First-principles data

Within LAK on r2SCAN geometries, an O atom (bonded to 1 In, 1 Ga and 2 Zn; 3.18 Å from the defect) at interstitial H (charge +1; as a hydroxyl; nearest metals Zn at 2.3 Å, Zn at 2.3 Å, Zn at 2.5 Å, In at 2.6 Å and Ga at 2.9 Å) in amorphous InGaZnO₄ (remark: such values missed their lab check; a learned potential made the glass) is found to have a quadrupole coupling C_Q of ¹⁷O of 2.82 MHz.